Simulation summary

Formula  Symmetry  System  Method  Remark  Result
NiO4S  No. 63  -  PBE+U  -  magnetic moment 0.00 Bohr magnetons per atom
Al2CuNi  No. 99  on the lattice of PtCuAl2  LDA  -  density of states within about 0.2 eV of the Fermi energy 0.457 states/eV per atom; ⟨vF⟩ 6.553 10⁵ m/s
C5GeSi6  No. 157  -  PBE  -  mean atomic volume 11.9 Å3/atom
In3P2As  C2221  -  MS2  -  electron effective mass 0.04 m0
In2Te5  No. 87  -  GW (G₀W₀@PBE)  -  calculated minimum direct band gap 1.289 eV
Ni2AlGe  Fm-3m  -  PET-OMat-S (machine-learned potential)  -  longitudinal wave velocity of the polycrystalline aggregate 5.239 km s⁻¹; S-wave velocity of the polycrystalline material 2.298 km s⁻¹; Debye temperature from elastic constants 335.2 K
F6HfNi  No. 225  -  B3LYP  -  maximum local spin moment 1.808 Bohr magnetons
simple cubic Bi  -  -  PBE  -  density of states within about 0.2 eV of the Fermi energy 0.572 states/eV per atom; ⟨vF⟩ 16.64 10⁵ m/s
Co7Ge6Ta4  No. 229  -  MACE-MPA-0 (machine-learned potential)  without LO-TO splitting  ω_max(Γ) 295 cm-1
ordered Cd0.5Zn0.5O  No. 156  +4.5% biaxial strain in the (0001) plane  LAK  -  calculated minimum direct band gap 0.506 eV
InSb  No. 205  -  r2SCAN  -  density of states within about 0.4 eV of the Fermi energy 0.105 states/eV per atom
Al2CoNi  No. 123  -  AM05  -  magnetic moment 0.12 Bohr magnetons per atom